Simulation summary

## tetragonal LaOsSi₃ [I4mm, #107], -3% equibiaxial strain in (001)
DFT (r2SCAN) results
density of states within about 0.2 eV of the Fermi level: 0.359 states/eV per atom
energy relative to the unstrained cell: 24.06 meV/atom
mean in-plane stress, positive in tension: -7.379 GPa

## cubic VSi [P2₁3, #198], using the WSi cell parameters
rev-vdW-DF2 results
density of states within about 0.2 eV of the Fermi level: 0.577 states/eV per atom

## rhombohedral ZnGaAsS [R3m, #160], +0.75% equibiaxial strain in (0001)
DFT (LDA) results
energy relative to the unstrained cell: 1.206 meV/atom
mean in-plane stress, positive in tension: 1.273 GPa

## tetragonal Fe₄RuIrAl₆ [I4/mmm, #139]
DFT (r2SCAN) results
density of states within about 0.4 eV of the Fermi level: 0.562 states/eV per atom
spin polarisation near the Fermi level: -48.79 %
largest spin moment on one atom: 1.972 μB

## trigonal W₂Mo₂S₇Se [P3m1, #156]
HSE06+D3(BJ) results
calculated smallest direct gap: 1.847 eV

## trigonal BaSrPd₂Zn₂ [P3̄m1, #164]
PET-OMAD-S (machine-learned potential) results
bulk modulus: 52 GPa

## cubic Ca₂ZnGa [Fm3̄m, #225]
PET-OMat-S (machine-learned potential) results
formation energy: -0.4 eV/atom

## monoclinic Ti₂TaWC₄ [P2/m, #10]
WC results
density of states within about 0.2 eV of the Fermi level: 0.342 states/eV per atom

## trigonal GaB₂NSb₂ [P3m1, #156]
DFT (r2SCAN) results
density of states within about 0.2 eV of the Fermi level: 0.078 states/eV per atom
shear modulus (Hill average): 71.80 GPa
Young's modulus (Hill average): 175.2 GPa
elastic constant C11: 210.8 GPa
elastic constant C12: 59.61 GPa
elastic constant C13: 36.23 GPa

## Ta2Sn2S7Se [P3m1], -1.5% uniaxial strain along [11-20]
r2SCAN+D3(BJ) results
density of states within about 0.4 eV of the Fermi level: 0.293 states/eV per atom
energy relative to the unstrained cell: 2.032 meV/atom
uniaxial stress, positive in tension: -2.115 GPa

## rhombohedral In₄NP₃ [R3m, #160], +3% equibiaxial strain in (0001)
DFT (PBEsol) results
volume: 24 Å³/atom

## ZrV3C4 [Pmm2]
DFT (r2SCAN) results
density of states within about 0.2 eV of the Fermi level: 0.500 states/eV per atom

## ZrMoC [P31m], on the lattice of TiMoC
DFT (PBEsol) results
density of states within about 0.2 eV of the Fermi level: 0.549 states/eV per atom

## orthorhombic Ta₃Nb₅Pt₂ [Amm2, #38], shear strain of +2.4% between the [010] and [100] directions
DFT (PBEsol) results
density of states within about 0.2 eV of the Fermi level: 1.066 states/eV per atom
energy relative to the unstrained cell: 2.053 meV/atom
shear stress: 1.755 GPa

## orthorhombic MnLi₅ [Cmmm, #65]
DFT (r2SCAN) results
remark: not the ground state
lowest optical phonon at the zone centre (negative if imaginary): 151.8 cm⁻¹

## trigonal TiReS₃Se [P3m1, #156]
HLE17 results
remark: doubtful: the run may have ended in a false, metastable or unconverged electronic or spin state
density of states within about 0.2 eV of the Fermi level: 0.566 states/eV per atom
spin polarisation near the Fermi level: -33.39 %
largest spin moment on one atom: 0.633 μB

## monoclinic Zn₄Se₃Te [Cm, #8]
PET-MAD-S 1.6 (machine-learned potential) results
formation energy: -0.8 eV/atom

## monoclinic K₂HgBr₃Cl [Cm, #8]
EV93 results
mean electronic relative permittivity: 3.150
long-wavelength refractive index (mean over directions): 1.775

## Hf2O [P42/mnm]
DFT (r2SCAN) results
resistivity times mean free path, ρλ (along c): 14.92 10⁻¹⁶ Ω m²

## tetragonal KRbH₂F₄ [I422, #97]
DFT (PBEsol) results
elastic constant C33: 44.90 GPa
elastic constant C44: 9.03 GPa
Poisson's ratio (Hill average): 0.301
longitudinal speed of sound in a polycrystal: 3.811 km/s
transverse speed of sound in a polycrystal: 2.032 km/s
elastic Debye temperature: 277.4 K

## tetragonal AgCuHgGeSe₄ [I4̄, #82]
DFT (PBEsol) results
formation energy: -0.2 eV/atom

## hexagonal Sc₂AsTe [P6₃/mmc, #194]
DFT (PBEsol) results
lowest optical phonon at the zone centre (negative if imaginary): 82.58 cm⁻¹

## trigonal Hg₄SeTe₃ [P3m1, #156]
hybrid DFT (HSE06) results
volume: 34 Å³/atom

## ScHBrI [P63mc]
HSE06+D3 results
lowest optical phonon at the zone centre (negative if imaginary): 11.80 cm⁻¹